First-principles data

| Compound | Symmetry | System | Theory | Remark | Result |
|---|---|---|---|---|---|
| cubic NiAl | Pm-3m | unsupported 1.21-nm-thick nanosheet with (110) faces, made, thickness: 6 atomic layers, top-side adsorbate: ordered N at 8.6 atoms/nm², temperature: 300 K, transport direction: [001], partitioning: atomic-sphere projection | r2SCAN | the adsorbed layer is unstable against desorbing as molecules | ballistic conductance fraction on the N adatoms 5.6 %; proportion of the total ballistic conductance G_bal on the Al and Ni atoms of plane 1 from the top 16.1 %; proportion of the total ballistic conductance G_bal on the Al and Ni atoms of plane 2 from the top 14.5 %; proportion of the total ballistic conductance G_bal on the Al and Ni atoms of plane 3 from the top 14.6 %; proportion of the total ballistic conductance G_bal on the Al and Ni atoms of plane 4 from the top 15.4 %; proportion of the total ballistic conductance G_bal on the Al and Ni atoms of plane 5 from the top 16.4 % |
| TiN | Fm-3m | free-standing 0.79 nm diameter [111] nanowire, 38 atoms per repeat, as Ti19N19, 300 K, current along the wire, by projection on atomic spheres | r2SCAN | magnetic here, unlike the bulk, perhaps spuriously; very sensitive to the Fermi level; the k-mesh may miscount a channel | fraction of the ballistic conductance carried by undercoordinated atoms 82.0 % |
| cubic CoSi | P213 | unsupported 0.66-nm-thick nanosheet with (100) faces, made, 12 atomic layers, both faces Co/Si-terminated and cut 0.87 Å above the next Co/Si layer, with 5.2 O atoms/nm² adsorbed in an ordered layer on the top face, 300 K, current along the less conductive in-plane <100> axis, by projection on atomic spheres | r2SCAN | magnetic here, unlike the bulk, perhaps spuriously | proportion of the total ballistic conductance G_bal in atomic plane 12 from the top (a plane of cobalt) 16.0 % |
| RuAl | Pm-3m | free-standing 0.75 nm thick (100) film, 5 atomic layers, both faces Al-terminated, with 5.6 N atoms/nm² adsorbed in an ordered layer on the top face, 300 K, current along [010], by projection on atomic spheres | r2SCAN | the adsorbed layer is unstable against desorbing as molecules | ballistic conductance fraction on the N adatoms 7.5 %; proportion of the total ballistic conductance G_bal in atomic plane 1 from the top (a plane of aluminum) 2.6 %; proportion of the total ballistic conductance G_bal in atomic plane 2 from the top (a plane of ruthenium) 56.6 %; proportion of the total ballistic conductance G_bal in atomic plane 3 from the top (a plane of aluminum) 2.2 %; proportion of the total ballistic conductance G_bal in atomic plane 4 from the top (a plane of ruthenium) 28.7 %; proportion of the total ballistic conductance G_bal in atomic plane 5 from the top (a plane of aluminum) 2.4 % |
| Ir | Fm-3m | free-standing 0.41 nm thick (110) film, 3 atomic layers, 300 K, current along [1-10], by projection on atomic spheres | r2SCAN | - | relative contribution of atomic layer 1 from the top to the ballistic conductance 33.1 %; relative contribution of atomic layer 2 from the top to the ballistic conductance 33.9 % |
| MoSi2 | I4/mmm | free-standing 2.96 nm thick (101) film, 30 atomic layers, both faces Si-terminated and cut 0.99 Å above the next Mo layer, 300 K, current along [010], by projection on atomic spheres | r2SCAN | - | proportion of the total ballistic conductance G_bal in atomic plane 13 from the top (a plane of silicon) 0.2 %; proportion of the total ballistic conductance G_bal in atomic plane 14 from the top (a plane of molybdenum) 3.4 %; proportion of the total ballistic conductance G_bal in atomic plane 15 from the top (a plane of silicon) 0.2 % |
| cubic Cu | Fm-3m | unsupported 1.07-nm-thick nanosheet with (100) faces, made, thickness: 6 atomic layers, top-side adsorbate: ordered F at 7.8 atoms/nm², temperature: 300 K, transport direction: [011], partitioning: atomic-sphere projection | r2SCAN | - | ballistic conductance fraction on the F adatoms 1.5 %; relative contribution of atomic layer 1 from the top to the ballistic conductance 14.3 %; relative contribution of atomic layer 2 from the top to the ballistic conductance 14.6 %; relative contribution of atomic layer 3 from the top to the ballistic conductance 19.4 %; relative contribution of atomic layer 4 from the top to the ballistic conductance 17.0 %; relative contribution of atomic layer 5 from the top to the ballistic conductance 17.2 % |
| hexagonal Ru | P63/mmc | unsupported 0.7-nm-thick nanosheet with (10-10) faces, made, 6-atomic-layer film at 300 K, current flow parallel to [1-210], two Ru-terminated surfaces with a first interlayer distance of 0.78 Å as cleaved, 8.7 ordered Cl adatoms per nm² on the upper one, from atomic-sphere projection weights | r2SCAN | magnetic here, unlike the bulk, perhaps spuriously; functionals differ widely on its moments; the adsorbed atoms are so close that they probably repel and overlap | relative contribution of atomic layer 6 from the top to the ballistic conductance 16.9 % |
| cubic Au | Fm-3m | unsupported 1.17-nm-thick nanosheet with (110) faces, made, 8 ML, T = 300 K, I ∥ [1-10], atomic-sphere projection | r2SCAN | - | relative contribution of atomic layer 1 from the top to the ballistic conductance 12.4 %; relative contribution of atomic layer 2 from the top to the ballistic conductance 12.8 %; relative contribution of atomic layer 3 from the top to the ballistic conductance 12.3 %; relative contribution of atomic layer 4 from the top to the ballistic conductance 12.5 % |
| orthorhombic NiSi | Pnma | free-standing [100] nanowire (d = 1.09 nm), wire stoichiometry Ni20Si20, 40-atom 1D unit cell, axial current, 300 K, resolved by projection on spheres around the atoms | r2SCAN | partly reconstructed from the ideal cut | fraction of the ballistic conductance carried by undercoordinated atoms 72.0 % |
| cubic Ta | Im-3m | unsupported 0.7-nm-thick nanosheet with (110) faces, made, thickness: 3 atomic layers, top-side adsorbate: ordered Cl at 6.5 atoms/nm², temperature: 300 K, transport direction: [1-1-1], partitioning: atomic-sphere projection | r2SCAN | - | ballistic conductance fraction on the Cl adatoms 1.4 %; relative contribution of atomic layer 1 from the top to the ballistic conductance 33.9 %; relative contribution of atomic layer 2 from the top to the ballistic conductance 23.9 %; relative contribution of atomic layer 3 from the top to the ballistic conductance 40.7 % |
| cubic Nb | Im-3m | free-standing [110] nanowire (d = 1.09 nm), periodic cell of 24 atoms, current parallel to the wire at 300 K, weighted by atomic-sphere projections | r2SCAN | magnetic here, unlike the bulk, perhaps spuriously; functionals differ widely on its moments; the k-mesh may miscount a channel | fraction of the ballistic conductance carried by undercoordinated atoms 81.0 % |
| IrAl | Pm-3m | free-standing 0.64 nm thick (110) film, 3 atomic layers, with 7.9 H atoms/nm² adsorbed in an ordered layer on the top face, 300 K, current along [001], by projection on atomic spheres | r2SCAN | - | ballistic conductance fraction on the H adatoms 0.9 %; proportion of the total ballistic conductance G_bal on the Al and Ir atoms of plane 1 from the top 27.0 %; proportion of the total ballistic conductance G_bal on the Al and Ir atoms of plane 2 from the top 27.0 %; proportion of the total ballistic conductance G_bal on the Al and Ir atoms of plane 3 from the top 45.1 % |
| tetragonal NbAs | I41md | unsupported 1.18-nm-thick nanosheet with (001) faces, made, 8 atomic planes, asymmetric terminations, upper face ending in Nb and carrying ordered Cl adatoms at a coverage of 8.3 nm⁻², 300 K, in-plane transport along the less conducting <100> axis, site-projected within atomic spheres | r2SCAN | - | ballistic conductance fraction on the Cl adatoms 1.3 %; proportion of the total ballistic conductance G_bal in atomic plane 1 from the top (a plane of niobium) 22.9 %; proportion of the total ballistic conductance G_bal in atomic plane 2 from the top (a plane of arsenic) 2.0 %; proportion of the total ballistic conductance G_bal in atomic plane 3 from the top (a plane of niobium) 18.9 %; proportion of the total ballistic conductance G_bal in atomic plane 4 from the top (a plane of arsenic) 2.4 %; proportion of the total ballistic conductance G_bal in atomic plane 5 from the top (a plane of niobium) 14.8 % |
| tetragonal CuAl2 | I4/mcm | unsupported 3.11-nm-thick nanosheet with (110) faces, made, 29 atomic layers, symmetric Al termination, as-cut d12 = 1.35 Å to the subsurface Al layer, T = 300 K, I ∥ [001], atomic-sphere projection | r2SCAN | - | proportion of the total ballistic conductance G_bal in atomic plane 1 from the top (a plane of aluminum) 3.3 %; proportion of the total ballistic conductance G_bal in atomic plane 2 from the top (a plane of aluminum) 1.4 %; proportion of the total ballistic conductance G_bal in atomic plane 3 from the top (a plane of copper) 7.6 %; proportion of the total ballistic conductance G_bal in atomic plane 4 from the top (a plane of aluminum) 1.3 %; proportion of the total ballistic conductance G_bal in atomic plane 5 from the top (a plane of aluminum) 3.0 %; proportion of the total ballistic conductance G_bal in atomic plane 6 from the top (a plane of aluminum) 1.6 % |
| hexagonal MoP | P-6m2 | unsupported 1.75-nm-thick nanosheet with (0001) faces, made, 11-atomic-layer slab, Mo termination on both surfaces, ordered H overlayer adsorbed on the upper one at a coverage of 5.5 atoms/nm², 300 K, current ∥ [11-20], atomic-sphere projection | r2SCAN | - | ballistic conductance fraction on the H adatoms 0.2 %; proportion of the total ballistic conductance G_bal in atomic plane 1 from the top (a plane of molybdenum) 21.1 %; proportion of the total ballistic conductance G_bal in atomic plane 2 from the top (a plane of phosphorus) 1.1 %; proportion of the total ballistic conductance G_bal in atomic plane 3 from the top (a plane of molybdenum) 14.4 %; proportion of the total ballistic conductance G_bal in atomic plane 4 from the top (a plane of phosphorus) 1.0 %; proportion of the total ballistic conductance G_bal in atomic plane 5 from the top (a plane of molybdenum) 12.4 % |
| cubic CoSi2 | Fm-3m | unsupported 3.99-nm-thick nanosheet with (111) faces, made, 39 atomic layers thick, Si surface and Co subsurface layers 0.77 Å apart on each side before relaxation, [10-1] transport at 300 K, resolved by projection onto atom-centered spheres | r2SCAN | - | proportion of the total ballistic conductance G_bal in atomic plane 7 from the top (a plane of silicon) 0.8 %; proportion of the total ballistic conductance G_bal in atomic plane 8 from the top (a plane of cobalt) 5.9 %; proportion of the total ballistic conductance G_bal in atomic plane 9 from the top (a plane of silicon) 0.7 %; proportion of the total ballistic conductance G_bal in atomic plane 10 from the top (a plane of silicon) 0.8 %; proportion of the total ballistic conductance G_bal in atomic plane 11 from the top (a plane of cobalt) 5.6 %; proportion of the total ballistic conductance G_bal in atomic plane 12 from the top (a plane of silicon) 0.8 % |
| cubic CoAl | Pm-3m | unsupported 1.2-nm-thick nanosheet with (110) faces, made, thickness: 6 atomic layers, top-side adsorbate: ordered O at 8.9 atoms/nm², temperature: 300 K, transport direction: [001], partitioning: atomic-sphere projection | PBEsol | - | ballistic conductance fraction on the O adatoms 3.6 %; proportion of the total ballistic conductance G_bal on the Al and Co atoms of plane 1 from the top 26.5 %; proportion of the total ballistic conductance G_bal on the Al and Co atoms of plane 2 from the top 17.4 %; proportion of the total ballistic conductance G_bal on the Al and Co atoms of plane 3 from the top 9.3 %; proportion of the total ballistic conductance G_bal on the Al and Co atoms of plane 4 from the top 9.0 %; proportion of the total ballistic conductance G_bal on the Al and Co atoms of plane 5 from the top 12.0 % |
| cubic RhAl | Pm-3m | free-standing [100] nanowire (d = 0.82 nm), wire stoichiometry Al6Rh6, 12-atom 1D unit cell, axial current, 300 K, resolved by projection on spheres around the atoms | r2SCAN | - | fraction of the ballistic conductance carried by undercoordinated atoms 85.0 % |
| cubic Pt | Fm-3m | unsupported 3.05-nm-thick nanosheet with (110) faces, made, 22 ML, T = 300 K, I ∥ [1-10], atomic-sphere projection | PBEsol | - | relative contribution of atomic layer 1 from the top to the ballistic conductance 5.2 %; relative contribution of atomic layer 2 from the top to the ballistic conductance 4.7 %; relative contribution of atomic layer 3 from the top to the ballistic conductance 4.3 %; relative contribution of atomic layer 4 from the top to the ballistic conductance 4.4 %; relative contribution of atomic layer 5 from the top to the ballistic conductance 4.1 %; relative contribution of atomic layer 6 from the top to the ballistic conductance 4.6 % |
| cubic Ag | Fm-3m | free-standing [111] nanowire (d = 0.77 nm), periodic cell of 19 atoms, current parallel to the wire at 300 K, weighted by atomic-sphere projections | r2SCAN | - | fraction of the ballistic conductance carried by undercoordinated atoms 94.0 % |
| cubic Mo | Im-3m | unsupported 0.95-nm-thick nanosheet with (100) faces, made, 6 ML, T = 300 K, I ∥ [001], atomic-sphere projection | r2SCAN | - | relative contribution of atomic layer 1 from the top to the ballistic conductance 31.1 %; relative contribution of atomic layer 2 from the top to the ballistic conductance 7.7 %; relative contribution of atomic layer 3 from the top to the ballistic conductance 11.2 % |
| tetragonal TaP | I41md | unsupported 0.66-nm-thick nanosheet with (100) faces, made, 4 ML, T = 300 K, I ∥ [010], atomic-sphere projection | r2SCAN | - | proportion of the total ballistic conductance G_bal on the Ta and P atoms of plane 1 from the top 33.5 %; proportion of the total ballistic conductance G_bal on the Ta and P atoms of plane 2 from the top 16.5 % |
| cubic Co | Fm-3m | unsupported 1.73-nm-thick nanosheet with (100) faces, made, 10 ML, T = 300 K, I ∥ [011], atomic-sphere projection | PBEsol | - | relative contribution of atomic layer 1 from the top to the ballistic conductance 10.8 %; relative contribution of atomic layer 2 from the top to the ballistic conductance 9.5 %; relative contribution of atomic layer 3 from the top to the ballistic conductance 9.8 %; relative contribution of atomic layer 4 from the top to the ballistic conductance 9.8 %; relative contribution of atomic layer 5 from the top to the ballistic conductance 10.1 % |